Simulation summary

Within AM05, Al3Ga3InSb7 [R3m] (remark: doubtful: it includes the strain energy of another functional's geometry) is found to have an E_f of -0.09 eV/atom.
As measured, Bi2O3 (P21/c) has a formation enthalpy of -577 kJ/mol (298 K). Bi2O3 [R-3c] was studied in LAK (remark: doubtful: it includes the strain energy of another functional's geometry), where its E_f equals -1.30 eV/atom.
VLiNa2S2Se2 [P2] was studied in hybrid DFT (HSE06) (remark: doubtful: it includes the strain energy of another functional's geometry), where its E_f equals -1.10 eV/atom.
Within DFT (PBEsol), Co2RhNb [P4/mmm] is found to have an E_f of -0.30 eV/atom.
Within DFT (r2SCAN), Sn2CuAuPt4 [Amm2] is found to have an E_f of -0.25 eV/atom.
SnAlCaH [P3m1] was studied in hybrid DFT (HSE06), where its E_f equals -0.41 eV/atom.
AlYLa2N [P4/mmm] was studied in DFT (r2SCAN), where its E_f equals -0.94 eV/atom.
Within vdW-DF3-opt1, Al3AsSb2 [P63mc] (remark: doubtful: it includes the strain energy of another functional's geometry) is found to have an E_f of -0.25 eV/atom.
Within PET-MAD-S 1.6 (machine-learned potential), SnCdAg2S3Se [Cm] is found to have an E_f of -0.46 eV/atom.
Within DFT (PBEsol), AlPdTe4 [C2/m] is found to have an E_f of -0.32 eV/atom.
Within DFT-LDA, Al2CuLiS4 [I-4] is found to have an E_f of -1.16 eV/atom.
Ti4C3 [I4/mmm] was studied in r2SCAN+D3(BJ), where its E_f equals -0.94 eV/atom.
Within MACE-MPA-0 (machine-learned potential), TiAg3NaS4 [P-43m] is found to have an E_f of -0.70 eV/atom.
NbLaS4 [I41/a] was studied in DFT-LDA (remark: doubtful: it includes the strain energy of another functional's geometry), where its E_f equals -1.41 eV/atom.
Ga3Sc2La [P4/mmm] was studied in vdW-DF-cx, where its E_f equals -0.63 eV/atom.
PtMo3Ta4 [Pmmm] was studied in r2SCAN+D3(BJ)-ATM, where its E_f equals -0.33 eV/atom.